Computed values

r2SCAN gives monoclinic Zn₂Cd₂STe₃ (space group C2, No. 5) a calculated E_g of 1.34 eV.